Simulation summary

gaseous HfCl2Br2, name: dibromodichlorohafnium | G0W0@ωB97X-D3(BJ)//ωB97X-D3(BJ) (remark: not checked against measurements) | binding energy of occupied level 7 (counted from the highest, with levels of like energy grouped) 12.9 eV | binding energy of occupied level 8 (counted from the highest, with levels of like energy grouped) 13.1 eV | binding energy of occupied level 9 (counted from the highest, with levels of like energy grouped) 13.5 eV | binding energy of occupied level 10 (counted from the highest, with levels of like energy grouped) 14.1 eV | binding energy of occupied level 11 (counted from the highest, with levels of like energy grouped) 24.0 eV | binding energy of occupied level 12 (counted from the highest, with levels of like energy grouped) 25.0 eV
gaseous SiMe2(NHSiMe3), name: dimethyl(trimethylsilylamido)silicon | G0W0@ωB97X-D3(BJ)//ωB97X-D3(BJ) (remark: not checked against measurements) | binding energy of occupied level 7 (counted from the highest, with levels of like energy grouped) 11.9 eV | binding energy of occupied level 8 (counted from the highest, with levels of like energy grouped) 13.4 eV | binding energy of occupied level 9 (counted from the highest, with levels of like energy grouped) 13.7 eV | binding energy of occupied level 10 (counted from the highest, with levels of like energy grouped) 14.0 eV | binding energy of occupied level 11 (counted from the highest, with levels of like energy grouped) 14.4 eV | binding energy of occupied level 12 (counted from the highest, with levels of like energy grouped) 14.8 eV